At the r2SCAN with the gap of HSE06, with independent particles level, LaInSn₃Se₅ (R3m) (gap: HSE06, wavelength: 413, period: 113, width: 34, height: 170) shows an optical constant n of the film at a wavelength of 413 nm of 3.82 and a thin-film extinction coefficient (k) at λ = 413 nm of 2.64.

According to r2SCAN+rVV10, from the optical spectrum, AlTiN₂ (P4/mmm) has an intraband plasma energy ħω_p of 6.05 eV.

At the r2SCAN level, BeSiAs₂ (P4̄m2) (temperature: 300) shows a lattice contribution to the c-axis thermal conductivity at 300 K from Boltzmann transport theory at the r2SCAN level of 125.36 W/(m·K).

At the time-dependent r2SCAN level, Ru2AlSi (Fm-3m) shows a main peak position of the TDDFT energy-loss function of 24.6 eV.

According to r2SCAN+DMFT at 600 K with a fixed double counting, paramagnetic, with an assumed rate for phonons, CoGa (R3̄) has a ρ_DMFT(600 K) of 121 μΩ cm.

According to r2SCAN, SrPo₃ (I4/mmm) (remark: the magnetic order is undecided) has a net magnetization of 0.17 μB per atom.

According to an optimally tuned hybrid (PBE-based), β-mercuric iodate has an optimally tuned short-range exact-exchange fraction of 24.1 % and a WF spread Ω for the orbital used to tune the hybrid of 0.93 Å².

According to full matrix elements in PBEsol, on HSE06's bands, WMoTe₄ (P6̄m2) (carriers: holes) has a μp (full-matrix-element calculation) of 840 cm²/(V s).

At the HSE06 level, TiGe2O6 (C2/c) shows a calculated smallest valence-to-conduction band separation at the same k-point of 5.20 eV and a calculated SOC-corrected band gap of 5.13 eV.

At the r2SCAN level, ScW₂C₃ (C2/m) shows a mass density of 11.55 g cm⁻³, a decomposition energy (negative if stable) of 97 meV/atom, a cohesive energy Ec of 7.41 eV/atom and a N(EF) of 0.26 per eV per atom.

According to r2SCAN+U, Mg₂Mo₃O₈ (P6₃mc) has a calculated smallest valence-to-conduction band separation at the same k-point of 2.50 eV.

According to HSE06+D3, Mg₂As₂Te₂S₃ (P3̄m1) has a heat of formation of -0.74 eV/atom.